Crystal  Space group  System  Functional  Isotropic ¹¹B hyperfine coupling constant [MHz]  A_dip(¹¹B) (A∥ = A_iso + 2A_dip) [MHz]  Nuclear quadrupole coupling constant of ¹¹B [MHz]  Local spin population from Voronoi analysis [electrons]
BN  F-43m  vacancy of B next to a vacancy of N, charge +1, spin 1/2, about Cs symmetry, nucleus: B with 4 N at 1.47 to 1.60 Å, 3.06 Å from the atom with the most spin, mean of 2 alike  PBEsol on HSE06 geometries  -3.80  0.78  -1.25  -0.001